First-principles data

* 4H-SiC (P6₃mc), P_Si–Hᵢ complex, Si(h) site, total magnetization 0 μ_B (q = +2) and 1 μ_B (q = +1), metastable structure at q = +2: DFT (r2SCAN) (remark: one charge is never the lowest (negative U); the pair isn't bound at some charges; one vibration describes it poorly; such barriers missed their lab check, and real ones can be far lower) classical hole trapping barrier from configuration-coordinate potential energy curves, defect charge +1 before capture 0.01 eV